{"formula": "Ba4Mg4Bi2SbAsH4", "sg": "#6", "xc": "MS-PBEl", "heat of formation [eV/atom]": -0.73}
{"formula": "BaSr3Bi2S", "sg": "#107", "xc": "r2SCAN+SOC", "heat of formation [eV/atom]": -1.46}
{"formula": "Sr2UCu2S5", "sg": "#12", "xc": "MACE-MPA-0 (machine-learned potential)", "heat of formation [eV/atom]": -1.37}
{"formula": "ZrIr2Zn", "sg": "#225", "xc": "r2SCAN+SOC", "heat of formation [eV/atom]": -0.71}
{"formula": "Ge4Sb2Te5Se", "sg": "#6", "xc": "MACE-MPA-0 (machine-learned potential)", "remark": "doubtful: it includes the strain energy of another functional's geometry", "heat of formation [eV/atom]": -0.04}
{"formula": "La2Ni2Ga", "sg": "C2/c", "xc": "vdW-DF-C09", "remark": "doubtful: it includes the strain energy of another functional's geometry", "heat of formation [eV/atom]": -0.44}
{"formula": "Hf4TiZn5", "sg": "P4/mmm", "xc": "PET-OMat-S+D3(BJ) (machine-learned potential)", "heat of formation [eV/atom]": -0.21}
{"formula": "FeCoHfSi2", "sg": "I-4m2", "xc": "PET-OMat-S (machine-learned potential)", "heat of formation [eV/atom]": -0.69}